Simulation summary

compound, space group, system, measured, functional, remark, result
V3B7, C2/m, -, -, r2SCAN meta-GGA, -, E_f -0.70 eV atom⁻¹
Ti2C, R-3m, -, -, r2SCAN meta-GGA, -, elastic shear modulus 69 GPa; Young's modulus of elasticity 179 GPa
Sr3Pd, Pnma, -, -, "r²SCAN, from the optical spectrum", -, free-carrier plasma energy 1.96 eV
Sr3MgO, Pm-3m, -, -, "r²SCAN+rVV10, for the best-conducting or the mean polarisation", above a zero of ε1 at 1.54 eV that is too damped to count, lowest plasmon energy (best-conducting or mean polarization) 4.23 eV
AlWO4, Cmmm, -, -, r²SCAN+U, -, bulk modulus K 258 GPa
Pb3CrO6(001) surface, P-1, without spin polarization, -, r2SCAN meta-GGA, -, surface energy per unit area 0.26 J/m2
BaCd2Sb2, I41/amd, -, -, r2SCAN meta-GGA, -, magnetic moment 0.00 μ_B/atom
CrB-type YSi, -, -, formation enthalpy = -135 kJ/mol (298 K), r2SCAN meta-GGA, -, E_f -0.90 eV atom⁻¹